Simulation summary

spinel CdAl2O4 (Fd-3m)
functional: revPBE
theoretical smallest direct gap: 2.674 eV

HfZrNi2Si4 (No. 6)
functional: DFT-LDA
lattice constant a: 5.122 Å
lattice constant b: 3.816 Å
lattice constant c: 5.595 Å
density: 7.584 g/cm³
mean distance to the nearest neighbour: 2.424 Å
β of the conventional cell: 90.05 °

Y2VPO8 (No. 119), ε_biax = -3% in the (001) plane
functional: GLLB-SC
theoretical band gap: 4.9 eV

InGaSe2 (No. 160)
functional: LDA+SOC
remark: doubtful: the gap is so narrow that the bands may be crossed or inverted
theoretical band gap: 0.1 eV